PBEsol on HSE06 geometries run on monoclinic ZrO2 (P21/c), Se on O's site, charge -1, spin 1/2, on the O site with 3 Zr at a mean 2.09 Å, about C1 symmetry, nucleus: Zr with 7 O at 2.06 to 2.31 Å, 5.59 Å from the atom with the most spin (remark: not checked against measurements) finished: quadrupole interaction constant eQV_zz/h for zirconium-91 = -25.2 MHz